When the (0001) A-type Sm2O3 surface (17.3 Å film) is calculated with PBEsol, the calculated bandgap energy is 0.00 eV. When bulk Sm2O3 (phase not stated) is measured, the band gap is 5.0 eV.
When the (001) surface of Pd8GaTe2 [P-1] (12.7 Å film) is calculated with r²SCAN, the calculated bandgap energy is 0.00 eV.